Calculated properties

P4/mmm CoPt(100) on P63/mmc BN(0001) by r2SCAN+rVV10 → shortest distance across 2.42 Å, interface dipole 1.25 eV
P63/mmc CrSb(10-11) on P6222 CrSi2(10-10) by r2SCAN+rVV10 → shortest distance across 2.39 Å
YZn(100)/Ag₂ZnSiO₄(010) stack by r2SCAN+rVV10 → shortest distance across 2.01 Å, interface dipole -1.71 eV
F-43m InP(110) on Pn-3m Cu2O(110) by r2SCAN+rVV10 → shortest distance across 2.20 Å